First-principles data

AlN(10-10), with one NH2 on each top Al and one H on each top N, Al atom (in AlBr2; bonded to 2 Br, and to 3 N of the surface) of the adsorbed product of the step N-H* + AlBr3 → N-AlBr2* + HBr, coverage 1.08 per nm²
functional: r²SCAN ΔSCF on r²SCAN+rVV10 geometries
remark: its lab check passed, but had no case like this; the product may have lower forms
core-level Al 2p3/2 binding-energy shift (relative to the substrate's own line): 1.22 eV
initial-state part of the Al 2p3/2 shift (relative to the substrate's own line): 1.13 eV
final-state (screening) part of the Al 2p3/2 shift (relative to the substrate's own line): 0.09 eV

hydroxylated α-Al2O3(0001) surface with 15.3 bridging OH groups per nm², Al atom (in AlHO; bonded to O, and to 3 O of the surface) of the adsorbed product of the step (O)2AlMe* + H2O → (O)2Al(OH)* + CH4 (earlier: AlMe3 monomer binds at O-H and loses Me as CH4, then the grafted group loses Me as CH4 to another O-H), coverage 0.73 per nm²
functional: r²SCAN ΔSCF on r²SCAN+rVV10 geometries
remark: its lab check passed, but had no case like this; the product may have lower forms
core-level Al 2p3/2 binding-energy shift (relative to the substrate's own line): 0.27 eV
initial-state part of the Al 2p3/2 shift (relative to the substrate's own line): -0.31 eV
final-state (screening) part of the Al 2p3/2 shift (relative to the substrate's own line): 0.58 eV

bare NiAl(110) surface, surface Al atom (bonded to 6 Ni and 2 Al, and to F of the adsorbate; 0.2 Å above the adsorbate-free surface's top heavy atom; one of 2 alike) beside intact adsorbed TaF5, coverage 1.08 per nm²
functional: r²SCAN ΔSCF on r²SCAN+rVV10 geometries
remark: its lab check passed, but had no case like this
core-level Al 2p3/2 binding-energy shift (relative to the substrate's own line): 0.53 eV
initial-state part of the Al 2p3/2 shift (relative to the substrate's own line): 0.50 eV
final-state (screening) part of the Al 2p3/2 shift (relative to the substrate's own line): 0.03 eV

bare RuAl(110), surface Al atom (bonded to 6 Ru and 4 Al, and to O of the adsorbate; 0.2 Å below the adsorbate-free surface's top heavy atom) beside intact adsorbed WOCl4, coverage 1.00 per nm²
functional: PBEsol ΔSCF on r²SCAN+rVV10 geometries
remark: its lab check passed, but had no case like this; at best metastable, as a reacted form is lower
core-level Al 2p3/2 binding-energy shift (relative to the substrate's own line): 0.41 eV